compound & symmetry & theory & result \\
\hline
CsAuSe$_2$ & P4/mbm & r2SCAN+rVV10 & field gradient Vzz (Au) 20.2 ×10²¹ V/m²; field gradient's asymmetry (Au) 0.49 \\
NiCu2Au & Pmmm & DFT (r2SCAN) & field gradient Vzz (Au) 13.5 ×10²¹ V/m²; field gradient's asymmetry (Au) 0.04; quadrupole coupling size (Au) 179 MHz; highest NQR line (Au) 89.5 MHz \\
UIr & Cmcm & DFT (r2SCAN) & field gradient Vzz (Ir) -20.1 ×10²¹ V/m²; field gradient's asymmetry (Ir) 0.76; quadrupole coupling size (Ir) 396 MHz; highest NQR line (Ir) 216 MHz \\
Mo3Mn8Ir & P3m1 & DFT (r2SCAN) & field gradient Vzz (Ir) -3.24 ×10²¹ V/m²; field gradient's asymmetry (Ir) 0.97; quadrupole coupling size (Ir) 63.9 MHz; highest NQR line (Ir) 36.6 MHz \\
Ba$_5$Ag$_2$P & C2/c & DFT (r2SCAN) & field gradient Vzz (Ag) 6.38 ×10²¹ V/m²; field gradient's asymmetry (Ag) 0.73; field gradient Vzz (P) -1.00 ×10²¹ V/m²; field gradient's asymmetry (P) 0.66 \\
Sc$_5$Pd$_2$Au & I4/mcm & DFT (r2SCAN) & field gradient Vzz (Au) 11.9 ×10²¹ V/m²; field gradient's asymmetry (Au) 0.00 \\
BaCaLa$_2$Pt & P4/mmm & DFT (r2SCAN) & field gradient Vzz (Pt) -41.6 ×10²¹ V/m²; field gradient's asymmetry (Pt) 0.00 \\
La5Pd5Au2 & C2/m & DFT (r2SCAN) & field gradient Vzz (Au) 31.6 ×10²¹ V/m²; field gradient's asymmetry (Au) 0.62; quadrupole coupling size (Au) 417 MHz; highest NQR line (Au) 222 MHz \\
DyPtGe & Pnma & DFT (r2SCAN) & field gradient Vzz (Pt) 15.0 ×10²¹ V/m²; field gradient's asymmetry (Pt) 0.27 \\
TlNi$_2$IrO$_6$ & R3 & r2SCAN+U & field gradient Vzz (Ir) 6.48 ×10²¹ V/m²; field gradient's asymmetry (Ir) 0.00; quadrupole coupling size (Ir) 128 MHz; highest NQR line (Ir) 63.9 MHz \\
Mg$_2$PtAu$_4$ & I4/mmm & DFT (r2SCAN) & field gradient Vzz (Au) -27.5 ×10²¹ V/m²; field gradient's asymmetry (Au) 0.80; quadrupole coupling size (Au) 364 MHz; highest NQR line (Au) 201 MHz \\
Sr$_3$AuSn$_3$ & C2/m & DFT (r2SCAN) & field gradient Vzz (Au) 20.7 ×10²¹ V/m²; field gradient's asymmetry (Au) 0.19; quadrupole coupling size (Au) 274 MHz; highest NQR line (Au) 138 MHz \\
Sr$_2$AuGa$_3$Al$_4$ & P$\bar{4}$m2 & DFT (r2SCAN) & field gradient Vzz (Au) -19.1 ×10²¹ V/m²; field gradient's asymmetry (Au) 0.00 \\
ZrRhPtCu & Pmmm & DFT (r2SCAN) & field gradient Vzz (Pt) 19.1 ×10²¹ V/m²; field gradient's asymmetry (Pt) 0.53 \\
TiRhIrGe & I-4m2 & DFT (r2SCAN) & field gradient Vzz (Rh) -0.92 ×10²¹ V/m² \\
Au$_2$SeCl$_6$ & C2/c & r2SCAN+rVV10 & field gradient Vzz (Au) -29.9 ×10²¹ V/m²; field gradient's asymmetry (Au) 0.20; quadrupole coupling size (Au) 395 MHz; highest NQR line (Au) 199 MHz \\
Au$_2$InGa$_2$ & P6$_3$/mmc & DFT (r2SCAN) & field gradient Vzz (Au) -13.7 ×10²¹ V/m²; field gradient's asymmetry (Au) 0.00; quadrupole coupling size (Au) 181 MHz; highest NQR line (Au) 90.4 MHz \\
Y4IrIn3 & P4/mmm & DFT (r2SCAN) & field gradient Vzz (Ir) 7.50 ×10²¹ V/m²; field gradient's asymmetry (Ir) 0.00; quadrupole coupling size (Ir) 148 MHz; highest NQR line (Ir) 74.0 MHz \\
GdLuHg$_2$ & P4/mmm & DFT (r2SCAN) & field gradient Vzz (Hg) -4.32 ×10²¹ V/m²; field gradient's asymmetry (Hg) 0.00; quadrupole coupling size (Hg) 40.5 MHz; highest NQR line (Hg) 20.2 MHz \\
HgNiPaSe3 & P-1 & r2SCAN+rVV10 & field gradient Vzz (Hg) 2.38 ×10²¹ V/m²; field gradient's asymmetry (Hg) 0.69; quadrupole coupling size (Hg) 22.3 MHz; highest NQR line (Hg) 12.0 MHz \\
CoIr$_5$ & P$\bar{6}$2m & DFT (r2SCAN) & field gradient Vzz (Co) -0.64 ×10²¹ V/m²; field gradient's asymmetry (Co) 0.31; quadrupole coupling size (Co) 6.51 MHz; highest NQR line (Co) 1.38 MHz \\
La$_2$YAuTe$_5$ & Cmc2$_1$ & r2SCAN+rVV10 & field gradient Vzz (Au) 13.6 ×10²¹ V/m²; field gradient's asymmetry (Au) 0.41; quadrupole coupling size (Au) 180 MHz; highest NQR line (Au) 92.3 MHz \\
Ag$_6$AuSn & Pmm2 & DFT (r2SCAN) & field gradient Vzz (Au) 3.74 ×10²¹ V/m²; field gradient's asymmetry (Au) 0.33; quadrupole coupling size (Au) 49.5 MHz; highest NQR line (Au) 25.2 MHz \\
Cs$_2$HgCl$_4$ (cesium tetrachloromercurate) & Pnma & r2SCAN+rVV10 & field gradient Vzz (Hg) -8.59 ×10²¹ V/m²; field gradient's asymmetry (Hg) 0.83; quadrupole coupling size (Hg) 80.4 MHz; highest NQR line (Hg) 44.6 MHz \\